Computed values

Si40O70 model of amorphous SiOₓ with x = 1.75, reaction Si-Si + HBr → Si-Br + H-Si of one molecule with one Si-Si bond, scission of a representative 2.38 Å Si–Si bond, attacked end attached to 3 O and 1 Si, leaving end to 3 O and 1 Si at 107°, 108° and 118° relative to the scissile bond by r2SCAN+rVV10 (remark: this method missed its lab check on reaction energies; the glass is a bond-switching model) => E(product) − E(empty glass) − E(free molecule) 0.41 eV
CH3C(C)CH* → CH2C(C)CH* + H* step on a θ-CuAl2(101) slab with mixed Al/Cu termination by rev-vdW-DF2 (remark: not checked against measurements) => ΔE_rxn (species adsorbed separately) 0.45 eV
pristine InAs(110) surface, etch step (*AsH)(*Cl)InCl2 → the surface without it + InCl3(g) (InCl3 leaving; once the site has reacted with 3 HCl), lateral cell area of 1.57 nm² by HSE06-D3(BJ)//r2SCAN+rVV10 (remark: not checked against measurements; it's only for a move to another site) => surface reaction energy before product desorption 0.00 eV
formation of cyclo[C(CC)CCCHCH]* and H* from cyclo[C(CC)CCHCHCH]* on the RuAl(110) facet with Al/Ru termination by RPBE//rev-vdW-DF2 (remark: not checked against measurements) => ΔE_rxn (species adsorbed separately) 0.26 eV
reaction Ti(CH3)(NH2)Cp2* → Ti(NH2)Cp2* + CH3* on N/Ti-terminated TiN(100) by optB88-vdW//rev-vdW-DF2 (remark: this method puts whole depositions too far uphill) => ΔE_rxn (species adsorbed separately) -0.60 eV
bare GaP(110) surface, reaction Te (adatom) + P (top layer) → Te (top layer) + P (adatom) (an adatom's exchange into the top layer), 1.25 nm² slab cell by HSE06-D3(BJ)//r2SCAN+rVV10 (remark: not checked against measurements) => E_rxn 0.56 eV
the reaction CH2CCH2* + O* → CH2CCH* + OH* on Pt(111) by rev-vdW-DF2 (remark: not checked against measurements) => ΔE_rxn (species adsorbed separately) 0.04 eV
reaction Ir(MeCp)(chd)* + O* → Ir(MeCp)* + cyclo[CH(O)CHCH2CH2CHCH]* on Ir(100), chd: 1,3-cyclohexadiene by RPBE//rev-vdW-DF2 (remark: this method puts whole depositions too far uphill; an adsorbate's ring lies on the surface, and has nearly left its metal) => ΔE_rxn (species adsorbed separately) -0.99 eV
reaction Mo((CH3)3CNH2)((CH3)3CN)(NH)* → Mo((CH3)3CN)(NH)* + (CH3)3CNH2* on Mo/N-terminated β-Mo2N(001) by optB88-vdW//rev-vdW-DF2 (remark: this method puts whole depositions too far uphill; the program warned about an electronic state) => ΔE_rxn (species adsorbed separately) -0.54 eV
reaction Sc(Me-amd)3* → Sc(CH3NC(CH3)NCH2)(Me-amd)2* + H* on Sc/Si-terminated ScSi(010) (axes c < a < b), Me-amd: N,N'-dimethylacetamidinate by optB88-vdW//rev-vdW-DF2 (remark: this method puts whole depositions too far uphill) => ΔE_rxn (species adsorbed separately) -0.02 eV
clean tantalum (110) surface, reaction C5H5* → C5H4* + H* (ligand's decomposition on a metal; following CpH → C5H5* + H), 1.23 nm² slab cell by RPBE//r2SCAN+rVV10 (remark: not checked against measurements) => E_rxn -0.36 eV, best-site reaction energy to the product, among the sites sampled -0.65 eV
clean aluminum (111) surface, reaction OMe* → H2C=O* + H* (ligand's decomposition on a metal; following MeOH → OMe* + H), 1.10 nm² slab cell by RPBE//r2SCAN+rVV10 (remark: not checked against measurements) => E_rxn 0.96 eV
CHCHCCCHCHCCH* → CHCCHCHCC* + C2H2* on Rh(100) by optB88-vdW//rev-vdW-DF2 (remark: not checked against measurements) => ΔE_rxn (species adsorbed separately) -0.37 eV
hydroxylated anatase TiO2(001), with 4.7 terminal OH per nm², reaction O-H* + O-Ti(OEt)3* → (O)2Ti(OEt)2* + EtOH (later ligand exchange; following O-H* + Ti(OEt)4 → O-Ti(OEt)3* + EtOH; the grafted Ti is bonded to one O and one OH of the surface), 1.28 nm² cell by rev-vdW-DF2//r2SCAN+rVV10 (remark: not checked against measurements) => ΔE_rxn (separated products) 0.84 eV, reaction energy to infinitely separated products (best site among those sampled) 0.76 eV, ΔE_rxn (adsorbed products, before desorption) 0.27 eV, energy required to desorb the gaseous product 0.56 eV
reaction Hf(MeCp)(NH2)* → Hf(MeCp)* + NH2* on Hf/N-terminated HfN(100) by r2SCAN+rVV10//rev-vdW-DF2 (remark: this method puts whole depositions too far uphill) => ΔE_rxn (species adsorbed separately) 1.11 eV
F-doped silicon oxide (SiOF) with 7 at.% F (amorphous Si36F8O68 model), reaction Si-F + H2S → Si-SH + HF of one molecule with one Si-F bond, one bond (1.58 Å) selected as representative, nearest neighbors of the attacked Si: F 1.58 Å, O 1.61 Å, O 1.61 Å, O 1.61 Å, leaving F bonded to 1 Si by r2SCAN+rVV10 (remark: this method missed its lab check on reaction energies; the glass is a bond-switching model) => final-state energy relative to the free reactant molecule and pristine glass (by-product in the gas phase, negative if exoergic) 1.00 eV